{"formula": "Ni2SiO6", "sg": "P-31m", "xc": "DFT-r2SCAN", "volume [Å³/atom]": 8.1}